CdHg<sub>2</sub>Zn<sub>2</sub>Se<sub>5</sub> (space group No. 160), +1.2% biaxial strain in the (0001) plane; r2SCAN+D4; atomic volume: 26.6 Å^3/atom
Ti<sub>2</sub>CO (space group No. 160); DFT-PBEsol; lowest Γ-point phonon frequency excluding acoustic modes (imaginary reported as negative): 242.0 cm-1
In<sub>3</sub>Ga<sub>5</sub>P<sub>2</sub>As<sub>6</sub> (space group No. 160); MACE-MPA-0 (machine-learned potential); atomic volume: 25.2 Å^3/atom
TiRh<sub>5</sub> (space group No. 65), at 10 GPa; DFT-PBEsol; atomic volume: 13.2 Å^3/atom
SrCuO<sub>2</sub> (space group No. 123), on the lattice of CaCuO2; DFT-PBEsol; net magnetization: 0.00 μ_B/atom
NaZn<sub>2</sub>AlS<sub>4</sub> (space group No. 121); MACE-MPA-0 (machine-learned potential) (remark: without LO-TO splitting); ω<sub>max</sub>(Γ): 423 cm-1
BiGaO2S (space group P4mm); SevenNet-l3i5 (machine-learned potential); G<sub>VRH</sub>: 35.81 GPa; modulus of elasticity (Hill average): 94.27 GPa; C11: 143.7 GPa; C12: 98.59 GPa; C13: 46.94 GPa; C33: 118.1 GPa
ScGe<sub>2</sub>SbSeS<sub>4</sub> (space group No. 8); PET-OMat-S (machine-learned potential); highest Γ-point phonon frequency of the simulation cell: 297.3 cm-1
Sn<sub>2</sub>OFBr (space group No. 67); r2SCAN+D3(BJ)-ATM; atomic volume: 20.1 Å^3/atom
NaLiIn2O4 (space group I-4); MACE-MPA-0 (machine-learned potential); bulk modulus B: 61 GPa
Al<sub>2</sub>ZrO<sub>5</sub> (space group No. 63), -1% biaxial strain in the (001) plane; evGW0@r2SCAN; theoretical minimum direct energy gap: 7.571 eV
VO2At (space group Cmcm); DFT (LDA); density of states within about 0.2 eV of the Fermi energy: 0.398 states/eV per atom; spin polarization P close to the Fermi level: 48.93 %; maximum local spin moment: 0.925 μ_B
NaCd2InS4 (space group I-42m); DFT-PBEsol; theoretical bandgap energy: 1.43 eV
Ta<sub>2</sub>IrAl<sub>3</sub> (space group No. 194); SevenNet-l3i5 (machine-learned potential); heat of formation: -0.61 eV per atom
Ba<sub>2</sub>PCl (space group No. 166); PET-OMAD-S (machine-learned potential) (remark: without LO-TO splitting); ω<sub>max</sub>(Γ): 218 cm-1
NaAg<sub>3</sub>HfS<sub>4</sub> (space group No. 215), +1.12% shear strain between [001] and [110]; DFT-r2SCAN; E<sub>strained</sub> − E<sub>unstrained</sub>: 0.088 meV atom⁻¹; shear stress τ: 0.099 GPa
Cu<sub>2</sub>Si (space group No. 71); DFT-HSE06; theoretical bandgap energy: 0.00 eV
Cu2HgGeS2Te2 (space group Fmm2); r2SCAN+rVV10; density of states within about 0.2 eV of the Fermi energy: 0.075 states/eV per atom
CdZn4SeTe4 (space group R3m), +2.4% biaxial strain in the (10-10) plane, other dimensions held; r2SCAN+D4; E<sub>strained</sub> − E<sub>unstrained</sub>: 11.61 meV atom⁻¹; average in-plane normal stress (+ tensile, − compressive): 2.602 GPa
BaSr<sub>2</sub>CaSe<sub>4</sub> (space group No. 10); DFT-PBEsol (remark: without LO-TO splitting); ω<sub>max</sub>(Γ): 187 cm-1
La<sub>2</sub>CuO<sub>2</sub> (space group No. 139); DFT-PBEsol; density of states within about 0.2 eV of the Fermi energy: 0.412 states/eV per atom; G<sub>VRH</sub>: 16.34 GPa; modulus of elasticity (Hill average): 44.84 GPa; C11: 118.5 GPa; C12: 39.75 GPa; C13: 31.98 GPa
LuNbO4 (space group P21/c); AM05 (remark: doubtful); electron effective mass m*: 0.65 m₀
TiGaO<sub>3</sub> (space group No. 148); DFT-r2SCAN; density of states within about 0.2 eV of the Fermi energy: 0.400 states/eV per atom; spin polarization P close to the Fermi level: 100 %; maximum local spin moment: 0.722 μ_B
Sr<sub>2</sub>PdTeO<sub>6</sub> (space group No. 12); DFT-r2SCAN; electron effective mass m*: 2.59 m₀